Simulation summary

PbSiS2Se2 in C2
functional: r2SCAN meta-GGA
density: 4.429 g/cm³
mean distance to the nearest neighbour: 2.243 Å
lattice constant a: 8.347 Å
lattice constant b: 9.698 Å
lattice constant c: 5.836 Å
β of the conventional cell: 133.5 °

Mo3Rh2Cu3 in P-4m2
functional: r2SCAN meta-GGA
density: 10.36 g/cm³
mean distance to the nearest neighbour: 2.653 Å
lattice constant a: 3.848 Å
lattice constant c: 7.410 Å
mean distance from the Rh site to its 12 nearest neighbours: 2.688 Å

CdZn$_2$S$_3$ in Imm2
functional: GGA-PBEsol
density: 4.499 g/cm³
mean distance to the nearest neighbour: 2.350 Å
lattice constant a: 3.874 Å
lattice constant b: 11.68 Å
lattice constant c: 5.534 Å
mean distance from the Cd site to its 4 nearest neighbours: 2.512 Å

lithium aluminum selenide in P-4m2
functional: r²SCAN+rVV10
density: 3.552 g/cm³
mean distance to the nearest neighbour: 2.453 Å
lattice constant a: 4.039 Å
lattice constant c: 5.498 Å
mean distance from the Li site to its 8 nearest neighbours: 2.655 Å

Co$_2$VSi$_3$ in P-4m2
functional: r2SCAN meta-GGA
density: 5.440 g/cm³
mean distance to the nearest neighbour: 2.319 Å
lattice constant a: 3.755 Å
lattice constant c: 5.478 Å
mean distance from the V site to its 4 nearest neighbours: 2.309 Å

Sr$_6$In$_2$GaSi$_3$ in C2
functional: r2SCAN meta-GGA
density: 4.033 g/cm³
mean distance to the nearest neighbour: 2.994 Å
lattice constant a: 9.957 Å
lattice constant b: 11.94 Å
lattice constant c: 6.481 Å
β of the conventional cell: 103.6 °

CaAu$_2$F$_8$ in C2/m
functional: r²SCAN+rVV10
density: 5.837 g/cm³
mean distance to the nearest neighbour: 1.957 Å
lattice constant a: 9.596 Å
lattice constant b: 6.643 Å
lattice constant c: 5.335 Å
β of the conventional cell: 101.4 °

germanium ditelluride in P4$_1$2$_1$2
functional: r2SCAN meta-GGA
density: 5.163 g/cm³
mean distance to the nearest neighbour: 2.591 Å
lattice constant a: 6.690 Å
lattice constant c: 9.424 Å
mean distance from the Te site to its 2 nearest neighbours: 2.612 Å

Rb2K2BeAs2 in R-3m
functional: HSE06 hybrid DFT
density: 2.622 g/cm³
mean distance to the nearest neighbour: 2.890 Å
lattice constant a: 5.771 Å
lattice constant c: 26.88 Å
mean distance from Rb to its 10 nearest neighbours: 3.838 Å

CuGa$_3$P$_2$Te$_2$ in P-4m2
functional: HSE06 hybrid DFT
density: 5.154 g/cm³
mean distance to the nearest neighbour: 2.460 Å
lattice constant a: 4.033 Å
lattice constant c: 11.68 Å
mean distance from the Te site to its 4 nearest neighbours: 2.579 Å

ordered In$_{0.75}$Al$_{0.25}$P$_{0.5}$Sb$_{0.5}$ in P3m1
functional: GGA-PBEsol
density: 4.939 g/cm³
mean distance to the nearest neighbour: 2.555 Å
lattice constant a: 4.304 Å
lattice constant c: 14.19 Å
mean distance from the In site to its 4 nearest neighbours: 2.668 Å

LiScCu$_4$ in F-43m
functional: r2SCAN meta-GGA
density: 6.127 g/cm³
mean distance to the nearest neighbour: 2.579 Å
lattice constant a: 6.923 Å
mean distance from the Sc site to its 16 nearest neighbours: 2.903 Å

TaRhGe in F-43m
functional: r2SCAN meta-GGA
density: 11.30 g/cm³
mean distance to the nearest neighbour: 2.572 Å
lattice constant a: 5.939 Å
mean distance from the Ge site to its 4 nearest neighbours: 2.572 Å

Nb$_2$MoIr in Fm-3m
functional: r2SCAN meta-GGA
density: 12.05 g/cm³
mean distance to the nearest neighbour: 2.768 Å
lattice constant a: 6.393 Å
mean distance from the Ir site to its 8 nearest neighbours: 2.768 Å

Ti$_3$MoRu$_2$ in P4/mmm
functional: r2SCAN meta-GGA
density: 8.236 g/cm³
mean distance to the nearest neighbour: 2.673 Å
lattice constant a: 3.083 Å
lattice constant c: 9.372 Å
mean distance from the Ti site to its 8 nearest neighbours: 2.682 Å

SrAcInO$_4$ in I4mm
functional: r2SCAN meta-GGA
density: 7.405 g/cm³
mean distance to the nearest neighbour: 2.211 Å
lattice constant a: 4.136 Å
lattice constant c: 12.94 Å
mean distance from the In site to its 5 nearest neighbours: 2.093 Å